Calculated properties

monoclinic Sc4ZrS in C2/c, monoclinic by DFT-PBEsol -> volume 22 Å³/atom
tetragonal SnSiO4 in P4122, tetragonal by DFT-r2SCAN (remark: doubtful) -> hole mass (harmonic mean over directions) 2.985 m_e
rhombohedral MnAlSbS in R3m, rhombohedral by DFT-r2SCAN (remark: not the ground state) -> volume 26 Å³/atom
In8P3Sb5 in C222 by MS0 -> density of states within about 0.4 eV of the Fermi level 0.416 states/eV per atom
trigonal Sn5SSe9 in P3m1, trigonal by r²SCAN+D3(BJ) -> calculated band gap 0.9 eV
PtMo2Si2 in C2/m by DFT-PBEsol -> density of states within about 0.2 eV of the Fermi level 0.776 states/eV per atom
MgPb4SSe4 in I4/m, at 1.5 GPa by PET-MAD-S 1.6 (machine-learned potential) -> volume 27 Å³/atom
tetragonal CsNa2AsO4 in I-42m, tetragonal by DFT-PBEsol -> shear modulus (Hill average) 20.53 GPa, Young's modulus (Hill average) 53.30 GPa, elastic constant C11 85.22 GPa, elastic constant C12 33.50 GPa, elastic constant C13 28.55 GPa
trigonal HfTi3Sn2 in P3m1, trigonal by DFT-PBEsol -> volume 19 Å³/atom
hexagonal Ta4Ni3 in P6/mmm, hexagonal by DFT-r2SCAN -> bulk modulus 226 GPa
orthorhombic Pb5Se2S2Te in Immm, orthorhombic by GAM -> hole mass (harmonic mean over directions) 0.167 m_e
orthorhombic W2S2TeSe in Imm2, orthorhombic by DFT-PBEsol -> volume 20 Å³/atom
MnSe in P-3m1, +2% biaxial strain in the (0001) plane by DFT-HSE06 -> onset of strong absorption (10 per μm) 3.253 eV, reflectance at 589 nm 19.78 %, refractive index at 589 nm 2.602, extinction coefficient at 589 nm 0.000, refractive index at 193 nm 2.181, extinction coefficient at 193 nm 1.210 [measured: unstrained MnSe (Fm-3m): refractive index = 3.12 (at 589 nm)]
cubic RuZn7 in Fm-3m, cubic, +2% [001] uniaxial strain, lateral dimensions fixed by DFT-r2SCAN -> density of states within about 0.2 eV of the Fermi level 0.475 states/eV per atom, uniaxial stress, positive in tension 3.431 GPa
Na5PO4Te in P4/nmm by MACE-MPA-0 (machine-learned potential) -> volume 19 Å³/atom
orthorhombic HfZrMoTiO8 in P222, orthorhombic by r²SCAN+SOC -> largest spin moment on one atom 1.621 μB, largest orbital moment on one atom, in size 0.065 μB
monoclinic ZrTi2NiSi4 in Pm, monoclinic by TPSS -> density of states within about 0.2 eV of the Fermi level 0.582 states/eV per atom
hexagonal Sr2In in P-62m, hexagonal by DFT-HSE06 -> calculated band gap 0.0 eV
Cd2SeTe in P-4m2 by DFT-PBEsol -> shear modulus (Hill average) 14.53 GPa, Young's modulus (Hill average) 39.46 GPa, energy relative to the Pmn21 structure 3.98 meV/atom, Poisson's ratio (Hill average) 0.358, longitudinal speed of sound in a polycrystal 3.381 km/s
CrP2Se6 in R3 by sX-LDA -> magnetic moment 0.2 μB/atom
thortveitite-type magnesium diarsenate, under uniaxial strain of +1% in the [010] direction by DFT-HSE06 -> calculated smallest direct gap 5.368 eV, hole mass (harmonic mean over directions) 1.341 m_e, median energy of the optical transitions 12.57 eV
Mn5Fe2Pt3 in P4/mmm, on the lattice of Mn5Fe2Ni3 by DFT-r2SCAN -> density of states within about 0.2 eV of the Fermi level 0.491 states/eV per atom, spin polarisation near the Fermi level 62.06 %, largest spin moment on one atom 3.854 μB
orthorhombic CoNiCu3 in Imm2, orthorhombic, pressure: 20 GPa by OFR2 -> density of states within about 0.2 eV of the Fermi level 0.727 states/eV per atom, spin polarisation near the Fermi level -51.06 %, largest spin moment on one atom 1.572 μB
rhombohedral Ga3N2As in R32, rhombohedral by r²SCAN+rVV10 -> hole mass (harmonic mean over directions) 1.800 m_e